Within SCAN, Hf<sub>2</sub>Co<sub>6</sub>B [#225] ((001) plane strained biaxially by +1.5%) is found to have a magnetic moment per atom of 0.33 μB per atom.
Within MS2, K<sub>2</sub>RuI<sub>6</sub> [#225] is found to have a magnetic moment per atom of 0.22 μB per atom.